First-principles data

We ran the study of a defect (r²SCAN, against HSE06's band edges) on strontium at the lanthanum position (SrLa) in LaAcO2Te (Cmcm) and found that its mid-gap defect formation energy in the most favourable chemical-potential limit is -0.71 eV.
We ran the study of a defect (r²SCAN, against HSE06's band edges) on O vacancy in CaCdO2 (I41/amd) and found that its mid-gap defect formation energy in the most favourable chemical-potential limit is 0.93 eV.